Within LDA, RbLiGeF6 (P312) is found to have a formation energy of -2.96 eV per atom.